hydrogen loss from adsorbed SiHCl (SiHCl* → SiCl* + H*) on the Mo/Si-terminated (110) slab of tetragonal MoSi2 | harmonic transition-state theory on optB88-vdW//rev-vdW-DF2 (remark: the same calculation in rev-vdW-DF2 missed its lab check on barriers; no saddle was found on the path) | 200 °C forward rate constant, log10(k/s⁻¹) 13.0 | 300 °C forward rate constant, log10(k/s⁻¹) 13.1 | 400 °C forward rate constant, log10(k/s⁻¹) 13.1 | log₁₀(k_−1/s⁻¹), reverse step, per site with θ = 1 for each reacting adsorbate, T = 300 °C 12.4
alpha-Al2O3 [R-3c], Mg on Al's site next to a vacancy of Al, in its lowest form at each charge | DD-r²SCAN (remark: the spin is unsure; the pair may not be bound; its two charges lie on unlike sites or axes; not checked against measurements) | (-1/-2) thermodynamic transition level above the valence band edge 2.54 eV | pressure derivative of the (-1/-2) level position above the valence-band maximum 22 meV/GPa | d[EC − ε(-1/-2)]/dP 28 meV/GPa
an isolated pair of neutral Os and Hg atoms, lowest electronic state found, classical scattering by the repulsive part of the potential, Hg striking Os at rest, by laboratory energy | scalar-relativistic r²SCAN (remark: not checked against measurements) | Sn(E = 205 eV) 596 eV Å² | Sn(E = 616 eV) 1180 eV Å² | Sn(E = 2054 eV) 2350 eV Å² | Sn(E = 6163 eV) 4120 eV Å²
F in place of N at the 180° domain wall on (21-30) in wurtzite GaN, an IDB* with a kink every 2½ cells, whose step moves those kinks, charge +2, one defect per 87 Å² of wall | LDA on r²SCAN+rVV10 geometries (remark: not checked against measurements) | intrinsic domain-wall motion barrier (no defect) for the same wall area 1.146 eV
amorphous gallium-zinc oxide (1:5 Ga:Zn), O atom (neighbours Ga at 1.87 Å (which has 4 O), Zn at 1.89 Å (3 O), Zn at 1.99 Å (4 O), Zn at 2.37 Å (4 O); 2.66 Å from the defect) at an O vacancy (charge +2; the missing O was bonded to 1 Ga and 2 Zn; nearest metals Zn at 2.2 Å, Zn at 2.3 Å, Ga at 2.7 Å, Ga at 3.1 Å and Zn at 3.3 Å) | r2SCAN (remark: not checked against measurements; a learned potential made the glass; includes a lasting rearrangement of the glass; without the cell's charged background, about 0.2 eV higher per unit of positive charge; with the core hole its sign may differ) | initial-state O 1s binding energy relative to the average for oxygen in the defect-free film 0.56 eV | ΔEB(O 1s, initial state) with respect to the same site in the defect-free cell 0.56 eV
amorphous gallium-zinc oxide (1:1 Ga:Zn), Ga atom (bonded to 4 O; 3.15 Å from the defect) at an O vacancy (charge +2; the missing O was bonded to 2 Ga and 1 Zn; nearest metals Ga at 2.7 Å, Ga at 3.2 Å, Ga at 3.3 Å, Zn at 3.4 Å and Ga at 3.5 Å) | LAK on r²SCAN geometries (remark: such values missed their lab check; a learned potential made the glass; includes a lasting rearrangement of the glass) | ⁷¹Ga C_Q 28.7 MHz
hydroxylated rutile SnO2(110) with 4.7 terminal and 4.7 bridging OH per nm², Ga atom (in C2H6Ga; bonded to 2 C, and to 2 O of the surface) of the adsorbed product of the step O-H* + GaMe3 → O-GaMe2* + CH4, adsorption density 0.78 nm⁻² | r²SCAN on r²SCAN+rVV10 geometries (remark: the product may have lower forms) | ground-state QTAIM charge of Ga 1.48 e | QTAIM charge of Ga in the presence of the core hole, including the hole's charge 1.80 e | increase in the adsorbate's Bader electron population with the core hole (an overestimate of the charge transfer) 0.26
clean Mo(110) + 21.5 H/nm², recoil ejection of MoH from the surface, 10.29 eV outward recoil normal to the surface applied to all of MoH including shared ligands, one trajectory, 10 Mo-Mo, 3 Mo-H, 1 H-Mo bonds to the surface, Mo 1.17 Å below the highest atom, A = 0.84 nm², T = 0 K | r²SCAN molecular dynamics | potential energy change at 13.2 fs 1.18 eV | potential energy change at 23.99 fs 2.18 eV | potential energy change at 36.86 fs 3.14 eV | potential energy change at 52.11 fs 4.34 eV | potential energy change at 67.51 fs 5.64 eV | potential energy change at 87.31 fs 7.36 eV
bare Cu(100) substrate, ordered monolayer of the phosphonic acid C11H26NO3P (R-PO(OH)2 → RPO3H* + ½ H2, R = 11-aminoundecyl) | BEEF-vdW on rev-vdW-DF2 geometries (remark: not checked against measurements; a small difference, which magnifies errors; at one density or more, a proton has passed between the heads, so the equation gives their average form) | incremental reaction energy per added molecule (4.51 → 5.26 nm⁻², negative if exothermic) -1.3 eV
wurtzite AlN with Mg on 12.5% of the cation sites and compensating vacancies on 4.17% of the N sites, σ = 0, Al42Mg6N46 SQS (one configuration), homogeneous P reversal, wurtzite → h-BN-like → inverted wurtzite | LDA (remark: not checked against measurements) | ferroelectric switching barrier 122.6 meV per formula unit | reaction energy of polarization switching, E_final − E_initial, without dopant rearrangement 11.8 meV per formula unit
amorphous indium gallium zinc oxide with an atomic ratio of In:Ga:Zn = 1:4:1, O atom (bonded to 1 In, 2 Ga and 1 Zn; 3.74 Å from the defect) at an O vacancy holding one H (charge -1; as H on metal; the missing O was bonded to 1 In, 1 Ga and 1 Zn; nearest metals Zn at 2.2 Å, Ga at 2.2 Å, In at 2.5 Å, Ga at 2.8 Å and Zn at 3.1 Å) | r2SCAN (remark: not checked against measurements; a learned potential made the glass; it may ionize in a larger cell; metals trap two of the electrons, and in HSE06 such forms are almost never as stable as charge +1; without the cell's charged background, about 0.2 eV higher per unit of positive charge; with the core hole its sign may differ) | initial-state O 1s binding energy relative to the average for oxygen in the defect-free film -0.03 eV | ΔEB(O 1s, initial state) with respect to the same site in the defect-free cell -0.14 eV
amorphous indium-zinc oxide (2:1 In:Zn), Zn atom (bonded to 4 O; 2.77 Å from the defect) at interstitial H (charge -1; as a hydroxyl; nearest metals Zn at 2.4 Å, In at 2.6 Å, In at 2.7 Å, Zn at 2.8 Å and In at 2.9 Å) | r2SCAN (remark: such values missed their lab check; a learned potential made the glass; it may ionize in a larger cell; metals trap two of the electrons, and in HSE06 such forms are almost never as stable as charge +1; includes a lasting rearrangement of the glass) | ⁶⁷Zn quadrupolar coupling constant C_Q 22.7 MHz | quadrupole asymmetry parameter η 0.83
α-cristobalite SiO2(101) with 4.9 Q3 silanols (single Si-OH) per nm², reaction O-ZnMe* + H → O-Zn* + CH4 (ligand's removal by a hydrogen atom; following O-H* + ZnMe2 → O-ZnMe* + CH4; the grafted Zn is bonded to one O of the surface), lateral cell area of 1.63 nm² | rev-vdW-DF2//r²SCAN+rVV10 (remark: not checked against measurements) | precursor-state adsorption energy before reaction (negative = bound) -0.03 eV | ΔE_rxn from the separated reactants to the separated products -1.58 eV | E(adsorbed products) − E(separated reactants), before desorption -1.69 eV | product desorption energy 0.11 eV
GaN(10-10):OH,H (one OH per top Ga, one H per top N) + 1.0 HF nm⁻², reaction HF(g) → HF(surface, split or whole), A = 0.99 nm² per surface cell | rev-vdW-DF2//r²SCAN+rVV10 (remark: not checked against measurements; a rebuilt layer, which a real surface needn't reach) | mean reaction energy between zero coverage and this coverage -1.12 eV
a free-standing (001) film of 6 cation layers cut from monoclinic (P21/c) Hf0.5Zr0.5O2, Hf and Zr in alternate planes, 2×1 cell, bare, doped with 1 Ca for Hf and 1 O vacancy per 53 Å² cell, dopants in the second cation layer at the face with the lower vacuum level before doping | r²SCAN+rVV10 (remark: this method missed its lab check) | Ca segregation energy relative to the film center, negative when favorable -0.395 eV per Ca
MgO [Fm-3m], Ti on Mg's site next to a vacancy of Mg, charge +2, spin 1, about C2v symmetry, nucleus: Ti with 6 O at 1.88 to 2.10 Å, part of the defect, 4.58 Å from the atom with the most spin | PBEsol on HSE06 geometries (remark: not checked against measurements; HSE06, which gave the structure, may spread the hole too far) | quadrupole coupling constant eQV_zz/h for titanium-47 -14.8 MHz
adsorbate-free Ir(111), band of the bend of CH bonded to two C, Ir and Pt (mixed with the rock of CH2 bonded to C and Ir; the 5th highest in wavenumber of 5 such; 3 modes per cell) at the reacting site after the step Pt(MeCp)Me3 → C9H15Pt* + H* (Pt(MeCp)Me3 dissociates at a C-H bond of the ring's methyl), A_cell = 1.0 nm² | r²SCAN+rVV10 (remark: the product may have lower forms) | share of the assigned vibration in the band 54 %
LaCl3(s) [P63/m], etch reaction LaCl3(s) + 2 H(Me2amd)(g) → LaCl(Me2amd)2(g) + 2 HCl(g) (Me2amd = N,N'-dimethylacetamidinate) | RPBE//r²SCAN+rVV10 (remark: only r2SCAN+rVV10 has a lab check's verdict) | total reaction energy per atom removed 2.52 eV
a shorted capacitor of polar (Pca21) Hf0.5Zr0.5O2 (001) between Mo(110) electrodes, 8 cation planes thick, ordered alloy, bcc Mo strained to fit the film, abrupt single-domain model, polarization counted from cubic fluorite, with 1 O removed for each outermost cation at its top interface, at the top electrode | PBEsol with a finer k-mesh on r²SCAN+rVV10 geometries (remark: the same calculation in r2SCAN+rVV10 missed its lab check; includes any change in the interface's bonding) | Φn(P away from electrode) − Φn(P toward electrode) 0.74 eV
amorphous gallium-zinc oxide (2:1 Ga:Zn), Ga atom (neighbours O at 1.86, 1.90 and 1.90 Å; H at 1.55 Å; nearest metal Ga at 2.77 Å; 1.55 Å from the defect) at interstitial H (charge -1; as H on metal; nearest metals Ga at 1.5 Å, Zn at 2.4 Å, Ga at 2.5 Å, Ga at 2.9 Å and Ga at 3.3 Å) | r2SCAN (remark: not checked against measurements; a learned potential made the glass; usually not the lowest form at this charge; without the cell's charged background, about 0.2 eV higher per unit of positive charge; with the core hole its sign may differ) | initial-state Ga 1s binding energy relative to the average for gallium in the defect-free film 0.12 eV | ΔEB(Ga 1s, initial state) with respect to the same site in the defect-free cell 0.22 eV
Ia-3 In2O3 with 4.8×10²⁰ Zr atoms/cm³ occupying 1.56% of the In positions, ordered neutral dopants, site CN = 6 (O neighbors), undoped-host lattice (r2SCAN), site sym. 2, w/o SOC | r2SCAN (remark: not checked against measurements; another form is close in energy, and other methods may prefer it) | M_rms·V_cell for dopant scattering of electrons (q = 0.54 Å⁻¹, states 0.99 eV from Ec) 56 eV Å³
CaO:Ba (rock salt, 1 Ba_Ca in 16 f.u.), stress-free, space group Im-3m, pseudocubic axes a ≤ b ≤ c, single domain at 0 K and fixed strain | LDA (remark: the same calculation in r2SCAN+rVV10 missed its lab check) | ⟨εs⟩ 18.9 | total (electronic + ionic) dielectric constant along a 18.9 | b-axis static k value 18.9 | static dielectric tensor component εcc 18.9
WC-type TaN, Ni–vacancy pair moving on the Ta sublattice, path: the lowest for long-range travel within one plane | RPBE (remark: a rival form or path lies close; not checked against measurements) | migration volume (positive if pressure raises the barrier) 1.7 Å3 | rate of change of the diffusion barrier with equibiaxial tensile strain in the (001) plane -182 meV/% | lowest (signed) strain coefficient of the migration energy among orientations, under uniaxial tension along [100] -103 meV/% | maximum strain derivative of the migration barrier over orientations, uniaxial stress along [100] (tensile strain positive) 13 meV/%
bare NiSi(010), in the setting Pnma, whose b is the shortest axis, I atom (bonded to Ti, and to Ni of the surface; one of 2 alike) of intact adsorbed TiI4, coverage 0.89 per nm² | r²SCAN+rVV10 (remark: the thin slab distorts; the surface is metastable, as it has a lower form; partly dissociated, with a bond stretched by over 18%; at best metastable, as a reacted form is lower) | d_I-Ti 2.81 Å | length of the I-Ni bond to the substrate 2.60 Å | z coordinate relative to the highest non-hydrogen atom of the slab without adsorbate 2.8 Å
hexagonal La2O3 [P-3m1], Si on La's site next to Zr on La's site, charge +1, spin 1/2, about Cs symmetry, nucleus: Zr with 5 O at 2.04 to 2.45 Å and 1 Si at 3.09 Å, part of the defect and with the most spin | r²SCAN on HSE06 geometries (remark: not checked against measurements; this charge is never the stable one) | quadrupole interaction constant eQV_zz/h for zirconium-91 -74.2 MHz
a Si dangling bond (backed by three Si) near the interface of Al2O3 on Si(001), 0.9 Å into the Si from interface 1, the upper (001) face of Si against Al2O3, total charge 0, reaction: Si• + HF → Si-F + H | HSE06 (remark: one path at one site in one model; not checked against measurements) | E(separated products) − E(separated reactants) 0.69 eV
O vacancy near the Si4O5N2-on-Si(001) interface after F addition to the defect, at a depth of 0.6 Å in the Si from interface 2 | TASK (remark: one site in one model; the same calculation in HSE06 missed its lab check) | thermodynamic charge-state transition energy (+1/0) from the top of the silicon valence band 0.18 eV | thermodynamic charge-state transition energy (0/-1) from the top of the silicon valence band 0.68 eV
an O vacancy with added 2 H near the interface of La-doped HfO2/SiO2 on Si(001), 0.2 Å into the amorphous HfO2 from interface 2, the first interface of SiO2 with HfO2 | HISS (remark: one site in one model; shallow levels aren't counted; the passivant doesn't stay bonded at the defect; its depth differs with its charge) | stable charge state at the Si VBM 4 e | stable charge state at the Si CBM 0.00 e
amorphous indium-zinc oxide (1:2 In:Zn), O atom (bonded to 4 In; 2.49 Å from the defect) at an O vacancy holding one H (charge +1; as H on metal; the missing O was bonded to 2 In and 2 Zn; nearest metals Zn at 1.9 Å, In at 2.1 Å, In at 2.2 Å, Zn at 2.7 Å and Zn at 3.4 Å) | r2SCAN (remark: not checked against measurements; a learned potential made the glass; includes a lasting rearrangement of the glass; without the cell's charged background, about 0.2 eV higher per unit of positive charge; with the core hole its sign may differ) | initial-state O 1s binding energy relative to the average for oxygen in the defect-free film 0.09 eV | ΔEB(O 1s, initial state) with respect to the same site in the defect-free cell 0.18 eV
gas-phase abstraction Sc(Me-amd)Cp2 + OH → Sc(CH3NC(CH2)NCH3)Cp2 + H2O, Me-amd: N,N'-dimethylacetamidinate | PBE0-D3(BJ)//ωB97X-D3(BJ) (remark: the same calculation in ωB97M-V missed its lab check on transition metals' reaction enthalpies) | enthalpy of reaction at 298 K -90.2 kJ/mol
adsorbed Al(C2H5)2Br on the Al-terminated ZrAl3(110) slab in the D0₂₃ structure | optB88-vdW//rev-vdW-DF2 (remark: the same calculation in rev-vdW-DF2 missed its lab check; some starts fell apart, so it may be short-lived) | surface binding energy of the adsorbate, Eb (negative if bound) -1.68 eV | formation energy w.r.t. Al(s) + HBr(g) + CH4(g) + H2(g) -0.17 eV
cuprite Cu2O, migration of the N interstitial, path: the lowest for long-range travel, charge +1 | r2SCAN (remark: a rival form or path lies close; the supercell may bias an open shell's anisotropy; not checked against measurements) | dE_m/dε for in-plane biaxial strain, (001) plane (ε > 0 in tension, min. over orientations) -16 meV/% | highest slope of migration energy vs. tensile biaxial strain in the (001) plane among hop orientations 40 meV/% | lowest (signed) strain coefficient of the migration energy among orientations, under uniaxial tension along [110] -27 meV/% | maximum strain derivative of the migration barrier over orientations, uniaxial stress along [110] (tensile strain positive) 43 meV/%